With HSE06 ΔSCF on r2SCAN+rVV10 geometries, we obtain for a C atom (in C12H30N4W; bonded to N and 3 C; C-N 1.44 Å, C-C 1.53 to 1.54 Å) of reacted W(NtBu)2(NMe2)2 (turned into C12H31N4OW (with OH from the slab, on Hf and O)) on OH-terminated m-HfO2(-111) (terminal OH: 2.3 nm⁻², bridging OH: 2.3 nm⁻²) (coverage 0.57 × 10¹⁴ cm⁻²) (remark: its lab check passed, but had no case like this; other products may be lower) a binding energy Eb of the carbon 1s level with respect to the vacuum level of the surface without adsorbates (calibrated to one measured line) of 291.43 eV.